Task: estimate the HSE06 result for a B3 C1 V3(001) slab (Cmcm, no. 63) (t_film = 7.4 Å).
Answer: density of states within about 0.2 eV of the Fermi level 0.334 states/eV per atom

Task: estimate the BLYP result for V substituting for Ag in chalcopyrite AgAlSe2 (I-42d) (25% V).
Answer: net spin moment of the cell 3.958 μB and largest spin moment on one atom 3.398 μB

Q: What does r²SCAN give for Ca2ZnCdP2 (P2/m)?
A: The formation energy is -0.8 eV/atom.

Q: What does HSEsol give for the (110) surface of MnCo3Al4 (P4/mmm) (4.0 Å film) (remark: doubtful)?
A: The work function is 4.5 eV.

Q: What does r²SCAN give for the (010) surface of KLi2As (Pmmn) (9.9 Å film)?
A: The ionization potential is 3.0 eV.

Q: What does GGA-PBEsol give for a Zn_Sn^{×} center (site 2 of 3) in Ca1 Sn4 Sr2 Zn3 (P-4m2, no. 115) (30 atoms per supercell, pure elements as reference)?
A: The formation energy is 0.4 eV.

Q: What does HSE06 give for a La2 O2 Sn3 Y4(101) slab (I4/mmm, no. 139) (t_film = 9.1 Å) (remark: doubtful: it includes the strain energy of another functional's geometry)?
A: The surface energy is 1.0 J/m2.

Q: What does BEEF-vdW give for the (100) surface of Sb5Se5S2 (C2/m) (13.1 Å film) (remark: doubtful)?
A: The work function is 4.6 eV.

Task: estimate the MACE-MPA-0 (machine-learned potential) result for a Cu1 Ni1 Sn2(10-10) slab (P-3m1, no. 164) (t_film = 13.9 Å).
Answer: surface energy 0.8 J/m2

Q: What does GGA-PBEsol give for In1 N2 Sc1 (Pmc2_1, no. 26)?
A: The lowest optical phonon at the zone centre (negative if imaginary) is 81.72 cm⁻¹.

Task: estimate the HSE06 result for an Ag_Ge^{×} center in Ag3 Ca4 Ge1 (R-3m, no. 166) (32 atoms per supercell, pure elements as reference) (remark: doubtful: it includes the strain energy of another functional's geometry).
Answer: formation energy 1.0 eV

Task: estimate the GFN1-xTB (tight binding) result for a V_Se^{×} center (site 6 of 6) in a sheet of Pt2 S1 Se3 (36-atom supercell).
Answer: calculated widest gap near the Fermi level 0.509 eV and calculated gap between filled and empty levels 0.509 eV

Task: estimate the r²SCAN result for a S_Br center in Br1 Cs2 I5 Ta1 (I4mm, no. 107) (1 of 4 replaced).
Answer: lattice constant a 8.212 Å, lattice constant c 11.47 Å, mean distance from the doped site to its nearest neighbour 2.182 Å and change in volume per atom 0.048 %

Task: estimate the r²SCAN result for a Sn_Al center in A15 Mo3Al (1 of 8 replaced).
Answer: substitution energy 1.3 eV

Q: What does HSE06 give for a V_Te^{×} center (site 1 of 4) in Cd7 Mg1 Se3 Te5 (Cm, no. 8) (32-atom supercell)?
A: The calculated widest gap near the Fermi level is 1.740 eV and the calculated gap between filled and empty levels is 1.740 eV.

Task: estimate the HSE12 result for Pb4 S1 Te3 (C2/m, no. 12).
Answer: calculated band gap 1.2 eV